MACE-MPA-0 (machine-learned potential) gives MgZrF6 (P4/mmm) (P4/mmm order with 33% unlike pairs) an energy per atom referenced to the Fm-3m atomic arrangement of 275.4 meV per atom.

HSE06@PBE gives wurtzite lithium bromide a computed bandgap of 6.06 eV. As measured, LiBr (Fm-3m) has a band gap of 7.9 eV.